First-principles data

Calculations on monoclinic (P21/c) HfO2 with Y on 6.25% of the cation sites, compensating vacancies on 1.56% of the O sites and uncompensated vacancies on 3.12% of the O sites (stress-free, one quasi-random Hf30Y2O61 cell) with DFT (LDA) (remark: not checked against measurements; an electronic state is unsure) yield an energy relative to the polar Pca21 phase of -27.0 meV per formula unit. With r2SCAN+rVV10, we obtain for an AbA-BaB-AbA heterostack of bilayer MoSe2 beneath monolayer WSe2 (site letters run upward, cations lowercase and anions uppercase, layers constrained to equal in-plane lattice constants) (remark: not checked against measurements) a spacing between the facing atomic planes of layers 1 and 2 (from the bottom) of 3.252 Å and a spacing between the facing atomic planes of layers 2 and 3 (from the bottom) of 3.258 Å. Calculations on an O atom (bonded to 1 In and 2 Ga; 3.15 Å from the defect) at an O vacancy (charge 0; the missing O was bonded to 1 In and 2 Ga; nearest metals Ga at 1.5 Å, Ga at 1.7 Å, In at 2.4 Å, In at 3.2 Å and Ga at 3.6 Å) in a-InGaZnO4 cooled at a rate of 3 × 10¹² K/s with HSE06 on r2SCAN geometries (remark: such values missed their lab check; a learned potential made the glass) yield a quadrupole coupling C_Q of ¹⁷O of 6.37 MHz. With ωB97M-V/SMD//B3LYP-D4, we obtain for the aqueous cleavage of the Hf-O bond of Hf(OH)3-OTi(OH)3 (a cluster model of doped or mixed HfO2) by HF2⁻ (with 3 extra explicit water molecules and 1 M etchant, route where the new group first attaches to the metal) (remark: this method missed its lab check; the vibrations don't confirm a saddle; includes the metal's uptake of water; the metal may hold too few waters; forms with a further bridge, which can be much lower, were left out) an electronic energy of the first transition state relative to the separated reactants (Hf-F forms) of -107.6 kJ/mol.